First-principles data

rev-vdW-DF2 predicts that atomic H adsorbed on Al-terminated RuAl(100) precovered with 2.5 Me-amd per nm² (1.61 nm² cell, Me-amd: N,N'-dimethylacetamidinate) has a shortest H–Al bond length between adsorbate and surface of 1.65 Å.